Calculated properties

formula; symmetry; system; theory; remark; result
Ge3Te4; R-3m; sheet, 2 layers; BEEF-vdW; doubtful; electronic DOS in a window of about ±0.2 eV centered on the Fermi energy 0.688 states/eV per atom
TiSi2-type Al2Ru; -; Mg_Al center, 1 of 16 replaced; r2SCAN; -; "unit cell dimension a 4.711 Å; cell length b 7.980 Å; unit-cell parameter c 8.857 Å; average of the 10 shortest interatomic distances from the doping site 2.691 Å; change in cell volume per atom 0.956 %"
Co-Pt-Al compound Co3Pt2Al; P4/mmm; -; PBEsol; -; atomic volume 12.3 A^3/atom
Cu2O4SiZn; C2/m; -; HSE06; -; formation energy -1.54 eV atom⁻¹